When a-Ga-Sn-O (Ga:Sn = 1:1) containing an H_i defect (averaged across sites) is calculated with HISS (remark: a learned potential made the glass; leaves out levels buried in the valence band, so may be too shallow), the occupied Kohn-Sham level of H relative to the CBM, charge state -1 is -2.82 eV.

When a C atom (in a molecule with no bond to the surface; bonded to 3 H and C; one of 2 alike) of intact adsorbed HNEt2 on amorphous SiO₂ with a surface OH density of 4.1 nm⁻² (0.69 nm⁻² coverage) is calculated with PBEsol ΔSCF on r2SCAN+rVV10 geometries (remark: not checked against measurements; one small patch, and a learned potential made the glass; the surface is metastable, as it has a lower form; at best metastable, as a reacted form is lower), the core-level C 1s binding-energy shift (relative to C bonded to 3 H and C in gaseous HNEt2) is -0.52 eV.

We ran r2SCAN on an O atom (bonded to 3 Ga; 3.19 Å from the defect) at an O vacancy holding one H (charge -1; as H on metal; the missing O was bonded to 3 Ga; nearest metals Ga at 1.6 Å, Ga at 1.7 Å, Ga at 2.2 Å, Ga at 3.2 Å and Ga at 3.3 Å) in a-Ga-Zn-O (cation ratio Ga:Zn = 5:1) (remark: such values missed their lab check; a learned potential made the glass; metals trap two of the electrons) and found that its ¹⁷O quadrupole coupling constant (C_Q) is 5.58 MHz and its EFG asymmetry parameter η is 0.13.

When an O atom (of a hydroxyl; neighbours Ga at 1.94 Å (which has 5 O), Ga at 2.01 Å (5 O); H at 0.983 Å; 0.98 Å from the defect) at interstitial H (charge +1; as a hydroxyl; nearest metals Ga at 2.4 Å, Ga at 2.5 Å, Zn at 2.8 Å, Zn at 2.9 Å and Zn at 3.3 Å) in a-Ga-Zn-O (cation ratio Ga:Zn = 2:1) (1 eV broadening applied, energy calibrant: measured ZnO peak) is calculated with LAK with a full core hole on r2SCAN geometries (remark: such values missed their lab check; a learned potential made the glass; includes a lasting rearrangement of the glass), the O K-edge XANES onset energy at σ = 0.25 Mb is 533.92 eV, the normalized first moment of the O K-edge XAS spectrum over 528–548 eV is 539.43 eV, the O K-edge NEXAFS peak position (1st of 2) is 537.1 eV and the photon energy of O K-edge absorption peak 2 of 2 is 544.9 eV.

We ran r2SCAN+rVV10//rev-vdW-DF2 on the reaction Mo((CH3)3CN)2(N(CH3)2)2* → Mo(CH3C(CH2)(CH3)N)((CH3)3CN)(N(CH3)2)2* + H* on Si-terminated tetragonal MoSi2(112) precovered with 4.8 H per nm² (1.65 nm² cell) (remark: the same calculation in rev-vdW-DF2 missed its lab check on clean surfaces' barriers) and found that its activation energy from the adsorbed reactant is 1.91 eV and its transition-state energy relative to the gas-phase reactant is -1.34 eV.

When Re_Cu substitutional defect in amorphous Cu₅₀Zr₅₀ (arithmetic mean over sites) is calculated with PBEsol on r2SCAN geometries (remark: not checked against measurements; a learned potential made the glass), the E_sub with μ_Re and μ_Cu set to the bulk elements is 0.35 eV.

When the Ta–H complex (Ta_Hf–Hᵢ) in ordered Hf₀.₅Zr₀.₅O₂ (Pc) (total magnetic moment 1 μB for q = -1 and 0 μB for q = -2, metastable configuration at q = -2) is calculated with r2SCAN, the ΔQ in the one-dimensional configuration coordinate diagram (-1/-2) is 4.54 amu^½ Å and the maximum ionic displacement between the -1 and -2 charge states is 0.27 Å.

We ran r2SCAN on GaSb (F4̄3m) (relaxed [100] tensile loading at a fixed hydrostatic pressure of −2 GPa, stress and strain measured from equilibrium at that pressure) and found that its true stress σ at a tensile strain of 1% is 0.61 GPa, its true stress σ at a tensile strain of 2.5% is 1.54 GPa, its true stress σ at a tensile strain of 5% is 3.11 GPa, its true stress σ at a tensile strain of 7.5% is 4.68 GPa, its true stress σ at a tensile strain of 10% is 6.15 GPa and its true stress σ at a tensile strain of 12.5% is 7.49 GPa.

When the S–N complex (S_N–Nᵢ) in GaN (charge-state-specific ground-state geometry) is calculated with DD-r2SCAN (remark: the pair may not be bound; not checked against measurements), the min eig(P_ij), elastic dipole tensor, q = +1, E_F − E_VBM = 0 (positive for expansion) is 21.1 eV, the intermediate principal value of the elastic dipole tensor (positive = expansive) for charge state +1, Fermi level at the VBM is 24.6 eV and the most positive principal value of the elastic dipole tensor for charge state +1, Fermi level pinned at the VBM (positive for an expansive defect) is 34.7 eV.

When the etch step (*Ge)(*Si)(*SiH)Ge(OH) + H2O(g) + H2O(g) → (*Si)(*SiH)Ge(OH)2 + *GeH + H2O(g) (H2O breaking the Ge-Ge back bond, with a second H2O as the proton's relay) on Si0.5Ge0.5(100)-(2×1), with one H on each dimer atom (at the Ge that starts bonded to O at 1.81, Si at 2.40, Si at 2.47 and Ge at 2.45 Å, whose 2.45 Å bond breaks, 1.22 nm² cell) is calculated with RPBE//r2SCAN+rVV10 (remark: not checked against measurements; one random arrangement of the alloy), the E_coads (both molecules before reaction, negative when bound) is -0.11 eV, the overall reaction energy (isolated reactants to isolated products) is 1.01 eV, the reaction energy from separated reactants to adsorbed products is 0.98 eV and the desorption energy E_des of the volatile product is 0.03 eV.

We ran PBEsol on a substitutional Cr dopant (CrFe) in bcc Fe (Im3̄m) and found that its local magnetic moment on the solute atom is -1.1 μB and its difference in total spin moment between the defective and perfect supercells, M(defect) − M(perfect) is -2.6 μB.

We ran RPBE//rev-vdW-DF2 on ring opening of adsorbed cyclo[CCHCHCHCH] to adsorbed CHCHCHCHC on Si-terminated Mo₅Si₃(110) (remark: not checked against measurements) and found that its ΔE_rxn (species adsorbed separately) is 0.14 eV.

When WSi2 (I4/mmm) (stoichiometric crystal) is calculated with PBEsol + transition-state theory with r2SCAN vibrations (remark: the same calculation in r2SCAN missed its lab check on diffusion in compounds; may not be converged with the cell's size; a lower path may exist), the local Arrhenius slope −k_B ∂ln D/∂(1/T) at 300 °C for net-transport, non-tracer D of Si along c is 3.20 eV, the log10 of the mass-transport (non-tracer) diffusion coefficient of Si along the c axis in cm²/s at 100 °C is -44.0, the log10 of the mass-transport (non-tracer) diffusion coefficient of Si along the c axis in cm²/s at 300 °C is -28.9 and the log10 of the mass-transport (non-tracer) diffusion coefficient of Si along the c axis in cm²/s at 400 °C is -24.7.

When the water-induced splitting of the Si–N linkage of Si(NH₂)₃-NH₂ (a molecular model of silicon nitride) in aqueous media (1 further explicit water, in pure water, an alternative to the lowest path found, associative path) is calculated with ωB97M-V/SMD//B3LYP-D4 (remark: this method missed its lab check; ωB97M-V's Si-N barriers are far below those from measured etch rates), the ΔG‡ at 25 °C (maximum rise in G from the reactants or any prior minimum) is 92.0 kJ mol⁻¹.

When the Mg–H complex (Mg_C–Hᵢ) in diamond (C) (charge 0, spin 1/2, about Cs symmetry, nucleus: C with 4 C at 1.52 to 1.55 Å, 2.27 Å from the atom with the most spin, mean of 4 alike) is calculated with r2SCAN on HSE06 geometries, the Voronoi spin population of the atom is 0.029 electrons.

When a bilayer of WSSe (S-W-Se from the bottom) on WSSe (Se-W-S from the bottom) in AbA BcB stacking (at -4% biaxial strain, sites lettered from the bottom, anions in capitals) is calculated with HSE06 on r2SCAN+rVV10 geometries (remark: not checked against measurements), the VBM at Γ relative to the vacuum level above is -5.285 eV, the layer 1 contribution to the VBM (layers counted from the bottom) is 48 %, the layer 2 contribution to the VBM (layers counted from the bottom) is 52 %, the E_CBM(0.53 Γ→K) − E_vac (top side) is -3.315 eV, the CBM weight on layer 1 from the bottom is 57 % and the CBM weight on layer 2 from the bottom is 43 %.